Simulation summary

With HSE06 on r2SCAN+rVV10 geometries, we obtain for a 180° domain wall of (100) orientation in ZrO2 in its polar orthorhombic Pca2_1 structure (tetragonal displacement pattern conserved, polar layers translated by 1/2 unit cell, (εa, εb) = (0%, +3%) perpendicular to P) (remark: not checked against measurements) a domain wall energy of 249.7 mJ/m².